With B2GP-PLYP-D3(BJ)//ωB97X-D3(BJ), we obtain for gaseous SiFBr2I (name: dibromofluoroiodosilane) (remark: not checked against measurements) an adiabatic electron affinity (AEA) of 1.27 eV and a vertical detachment energy (VDE) of the anion of 2.71 eV.

Calculations on gaseous ZnEt(OSiMe3) (name: ethyl(trimethylsiloxo)zinc) with ωB97M-V//ωB97X-D3(BJ) (remark: not checked against measurements; the ion is at best metastable) yield an adiabatic electron affinity (AEA) of -0.02 eV and a vertical detachment energy (VDE) of the anion of 1.04 eV.